First-principles data

conversion of cyclo[C(CH₃)N(CH₃)SiHN(CH₃)]* into SiHN(C(CH₃)(NCH₃))(CH₃)* on cobalt(0001) / rev-vdW-DF2 (remark: DFT didn't follow the whole path) / N-Si bond length in the transition state (breaking bond): 2.06 Å / rigid-slab imaginary frequency at the first-order saddle point, given as a positive number: 93 1/cm / net adsorbate charge at the transition state from Bader analysis: -0.11 e / ZPE difference between transition state and initial state: -0.02 eV
SiH₃N(CH₃)₂* → N(CH₃)₂* + SiH₃* step on Si-terminated tetragonal-phase WSi₂(112) at a pre-coverage of 14.5 Si nm⁻², 1.24 nm² cell / rev-vdW-DF2 (remark: the search may have missed a lower arrangement of the layer) / N-Si bond length in the transition state (breaking bond): 2.48 Å / rigid-slab imaginary frequency at the first-order saddle point, given as a positive number: 147 1/cm / net adsorbate charge at the transition state from Bader analysis: -0.43 e / ZPE difference between transition state and initial state: -0.06 eV